Calculated properties

Formula & Symmetry & Theory & Formation enthalpy [eV per atom] \\
\hline
K6Sr2Ti3Ru4TeO24 & R-3m, No. 166 & DFT (r2SCAN) & -2.06 \\
CoRuWTe6 & P-1, No. 2 & r2SCAN+rVV10 & -0.18 \\
NiSn2Te3 & P4/mmm, No. 123 & r2SCAN+rVV10 & -0.03 \\
La10CoPdBi10 & P-4, No. 81 & DFT (r2SCAN) & -1.16 \\
TbInSiO5 & P21/c, No. 14 & r2SCAN+rVV10 & -3.03 \\
CuSc3O5 & P21/m, No. 11 & DFT (r2SCAN) & -3.22 \\
HfRu2Te6 & Pnnm, No. 58 & r2SCAN+rVV10 & -0.39 \\
LaLuTe3 & P21/m, No. 11 & r2SCAN+rVV10 & -1.71 \\
Mg2FeRuO6 & R3, No. 146 & r2SCAN+U & -2.08 \\
o-zirconium(IV) nitride & - & DFT (r2SCAN) & -1.64 \\
Ti2RuSi & P31m & DFT (r2SCAN) & -0.79 \\
HfW4N5 & R-3m, No. 166 & DFT (r2SCAN) & -0.29 \\
GaAl2MoTe6 & P1 & r2SCAN+rVV10 & -0.40 \\
InTa3N6 & R3 & DFT (r2SCAN) & -0.93 \\
ScCoGa & P-62m, No. 189 & DFT (r2SCAN) & -0.45 \\
Ga2TaTe5 & P-1, No. 2 & r2SCAN+rVV10 & -0.36 \\